First-principles data

monoclinic CH₃CoNa₃O₇P₂ (P2₁/m); r2SCAN+rVV10; mean Bader atomic volume of sodium 8.8 Å³; mean Bader atomic volume of cobalt 9.5 Å³; mean Bader atomic volume of hydrogen 5.3 Å³; mean Bader atomic volume of carbon 12.4 Å³; mean Bader atomic volume of phosphorus 3.4 Å³; mean Bader atomic volume of oxygen 17.1 Å³
tetragonal Zn₅Ga₂ (I4/mmm); r2SCAN; mean Bader atomic volume of zinc 14.5 Å³; mean Bader atomic volume of gallium 17.1 Å³
Hf2Zr8MnSb5 (I422); r2SCAN; mean Bader atomic volume of hafnium 18.0 Å³; mean Bader atomic volume of zirconium 17.8 Å³; mean Bader atomic volume of manganese 20.1 Å³; mean Bader atomic volume of antimony 29.8 Å³
hexagonal Ba₄Rh₂AgZn (P6̄m2); r2SCAN+rVV10; mean Bader atomic volume of barium 47.5 Å³; mean Bader atomic volume of rhodium 30.6 Å³; mean Bader atomic volume of silver 25.4 Å³; mean Bader atomic volume of zinc 22.0 Å³
BaMgMnTe3 (Cmcm); r2SCAN+rVV10; mean Bader atomic volume of barium 28.4 Å³; mean Bader atomic volume of magnesium 7.0 Å³; mean Bader atomic volume of manganese 15.2 Å³; mean Bader atomic volume of tellurium 44.9 Å³
triclinic Fe₂GeO₅ (P1̄); r2SCAN+U; mean Bader atomic volume of iron 7.6 Å³; mean Bader atomic volume of germanium 7.8 Å³; mean Bader atomic volume of oxygen 13.1 Å³
TlSrMoF6 (P-31c); r2SCAN+U; mean Bader atomic volume of thallium 32.1 Å³; mean Bader atomic volume of strontium 18.2 Å³; mean Bader atomic volume of molybdenum 13.3 Å³; mean Bader atomic volume of fluorine 17.7 Å³
La2MgGaS5 (Cmc21); r2SCAN; mean Bader atomic volume of lanthanum 21.3 Å³; mean Bader atomic volume of magnesium 5.8 Å³; mean Bader atomic volume of gallium 12.5 Å³; mean Bader atomic volume of sulfur 27.2 Å³
orthorhombic La₂Au₃Sb (Fmmm); r2SCAN; mean Bader atomic volume of lanthanum 22.2 Å³; mean Bader atomic volume of gold 26.3 Å³; mean Bader atomic volume of antimony 29.2 Å³
monoclinic Ba₂PdSn₂ (C2/m); r2SCAN; mean Bader atomic volume of barium 30.8 Å³; mean Bader atomic volume of palladium 27.6 Å³; mean Bader atomic volume of tin 37.9 Å³
Na4SrSi3O9 (R32); r2SCAN; mean Bader atomic volume of sodium 8.9 Å³; mean Bader atomic volume of strontium 16.1 Å³; mean Bader atomic volume of silicon 2.8 Å³; mean Bader atomic volume of oxygen 17.8 Å³
K5CuPoO2 (P4/mmm); r2SCAN+rVV10; mean Bader atomic volume of potassium 22.9 Å³; mean Bader atomic volume of copper 30.1 Å³; mean Bader atomic volume of polonium 64.5 Å³; mean Bader atomic volume of oxygen 18.4 Å³
orthorhombic BaAg₂GaSe₄ (I222); r2SCAN+rVV10; mean Bader atomic volume of silver 21.6 Å³; mean Bader atomic volume of barium 25.9 Å³; mean Bader atomic volume of gallium 13.7 Å³; mean Bader atomic volume of selenium 30.1 Å³
monoclinic Sr₂LaIrO₆ (P2₁/c); r2SCAN; mean Bader atomic volume of strontium 16.9 Å³; mean Bader atomic volume of lanthanum 17.8 Å³; mean Bader atomic volume of iridium 11.3 Å³; mean Bader atomic volume of oxygen 14.0 Å³
Mg2VGa3 (Cmcm); r2SCAN; mean Bader atomic volume of magnesium 6.9 Å³; mean Bader atomic volume of vanadium 16.6 Å³; mean Bader atomic volume of gallium 24.7 Å³
rhombohedral Li₁₆Nb₂ON₈ (R3̄); r2SCAN; mean Bader atomic volume of lithium 3.1 Å³; mean Bader atomic volume of niobium 12.1 Å³; mean Bader atomic volume of oxygen 18.9 Å³; mean Bader atomic volume of nitrogen 20.6 Å³
MnV2S4 (C2/m); r2SCAN; mean Bader atomic volume of manganese 11.1 Å³; mean Bader atomic volume of vanadium 9.5 Å³; mean Bader atomic volume of sulfur 22.8 Å³
monoclinic KThCl₅ (C2/c); r2SCAN+rVV10; mean Bader atomic volume of potassium 22.2 Å³; mean Bader atomic volume of thorium 20.3 Å³; mean Bader atomic volume of chlorine 35.8 Å³
Ag3PaCl8 (C222); r2SCAN+rVV10; mean Bader atomic volume of silver 19.8 Å³; mean Bader atomic volume of protactinium 17.7 Å³; mean Bader atomic volume of chlorine 30.0 Å³
La3Pt2Au3 (Cmcm); r2SCAN; mean Bader atomic volume of lanthanum 21.5 Å³; mean Bader atomic volume of platinum 24.9 Å³; mean Bader atomic volume of gold 26.4 Å³
tetragonal MgZr₄Au₅ (P4/mmm); r2SCAN; mean Bader atomic volume of magnesium 5.7 Å³; mean Bader atomic volume of zirconium 14.9 Å³; mean Bader atomic volume of gold 25.6 Å³
monoclinic Li₂SrI₄ (C2/m); r2SCAN+rVV10; mean Bader atomic volume of lithium 4.2 Å³; mean Bader atomic volume of strontium 20.5 Å³; mean Bader atomic volume of iodine 58.7 Å³
rhombohedral Tl₂RhCl₆ (R3̄); r2SCAN+rVV10; mean Bader atomic volume of thallium 27.5 Å³; mean Bader atomic volume of rhodium 12.4 Å³; mean Bader atomic volume of chlorine 25.3 Å³
CuAsSe (Pbcn); r2SCAN; mean Bader atomic volume of copper 15.2 Å³; mean Bader atomic volume of arsenic 22.6 Å³; mean Bader atomic volume of selenium 26.4 Å³